DFT results

When H at an interstitial site near the interface between the MoS2 monolayer and its amorphous HfO2 overlayer (0.4 Å on the monolayer MoS2 side of interface 2, bonded to 1 oxygen at charge +1 but to 1 hafnium at charge -1) is calculated with TASK (remark: one site in one model; a metastable level in HSE06; the same calculation in HSE06 missed its lab check), the transition level above valence band of monolayer MoS2 (0/-1) is 1.61 eV.